Calculated properties

NTi4 (Pm-3m) by DFT-LDA -> calculated band gap 0.00 eV